1. m-ZrO<sub>2</sub>, Nb–Si complex (Nb<sub>Zr</sub>–Si<sub>Zr</sub>), charge -1, spin 1, about C1 symmetry, nucleus: Zr with 7 O at 2.07 to 2.26 Å, 3.45 Å from the atom with the most spin: DD-PBE0 on HSE06 geometries (remark: hardly checked against measurements for such a metal; the isotropic part lacks core polarization) b(⁹¹Zr) (axial hf coupling, A∥ = a + 2b) -0.24 MHz